DFT results

1. YVO4 [Cmcm]: r²SCAN electron effective mass along the a axis 0.98 m_e, me*[010] 1.7 m_e, effective mass of electrons along the crystallographic c axis 2.3 m_e
2. NH₄NaPO₃F·H₂O [Pc]: r2SCAN+rVV10 electron m* at 8° relative to the a axis 0.52 m_e, electron effective mass at 8° from the normal to the ab plane 0.53 m_e, me*[010] 0.54 m_e
3. CeN₄NpSr₂ [P2/m]: r²SCAN me*[010] 0.87 m_e, electron effective mass along a direction 13° from [101] 1.1 m_e, electron effective mass along a direction 12° from [101̄] 1.7 m_e
4. CCuO₅Sr₂ [I4̄2m]: r²SCAN me* in the ab plane 0.63 m_e
5. C15H10Br2N2O2 [P-1]: r2SCAN+rVV10 electron effective mass along a direction 19° from [101] 8.1 m_e, electron effective mass along a direction 9° from [101̄] 15 m_e
6. KSnO(PO4) [Pna21]: r²SCAN effective mass of electrons along the crystallographic c axis 0.44 m_e, me*[010] 0.48 m_e, electron effective mass along the a axis 0.53 m_e
7. Br₅La₂ [P2₁/m]: r2SCAN+rVV10 me*[010] 1.3 m_e, electron effective mass along a direction 4° from [101̄] 6.2 m_e, electron effective mass along a direction 26° from [101] 34 m_e
8. CoO₈S₂ [P1]: r2SCAN+U electron effective mass along a direction 10° from [111] 15 m_e, electron effective mass along a direction 15° from [111̄] 27 m_e
9. P₂S₇ [P1̄]: r2SCAN+rVV10 electron effective mass at 8° from the normal to the bc plane 0.85 m_e, electron effective mass at 8° from the b axis 1.9 m_e, electron effective mass at 2° from the normal to the ab plane 32 m_e
10. Al₂H₁₂N₃O₁₂P₃ [C2/c]: r²SCAN electron effective mass along a direction 10° from [101̄] 0.54 m_e, electron effective mass perpendicular to that direction 0.49 m_e
11. PbBeF4 [Pnma]: r2SCAN+rVV10 me*[010] 0.67 m_e, electron effective mass along the a axis 0.82 m_e, effective mass of electrons along the crystallographic c axis 0.96 m_e
12. CoKS₃Zr [P2₁/m]: r²SCAN me*[010] 0.37 m_e, electron effective mass at 14° from the normal to the bc plane 0.95 m_e, me* (14° from [001]) 2.8 m_e